PBEsol on HSE06 geometries run on IGZO (InGaZnO4) (P2/m, #10), vacancy–N defect pair (V_O–N_O), Ga and Zn ordered in rows, charge 0, spin 1/2, on the O site with 2 Ga and 2 Zn at a mean 1.99 Å and the O site with 2 Ga and 2 Zn at a mean 2.03 Å, about C1 symmetry, nucleus: In with 6 O at 2.14 to 2.22 Å, 3.6 Å from the atom with the most spin (remark: this charge is never the stable one) finished: net spin on the atom (in its Voronoi cell) = 0.005 electrons
rev-vdW-DF2//r2SCAN+rVV10 run on amorphous SiO2 with 4.1 OH per nm², reaction O-H* + Ru(EtCp)2 → O-Ru(EtCp)* + EtCpH (Ru(EtCp)2 = bis(ethylcyclopentadienyl)ruthenium) at a full inhibitor layer of (dimethylamino)trimethylsilane (bound by SiMe3(NMe2) + H* → SiC3H9* + C2H7N; 2.8 per nm²), 1.45 nm² cell (remark: not checked against measurements; a higher saddle may lie on the way; an unconfirmed saddle; one patch of a glass that a learned potential made; the slab has a lower form) finished: transition-state energy (relative to the separated reactants) = 3.68 eV, activation barrier (from the adsorbed state) = 4.23 eV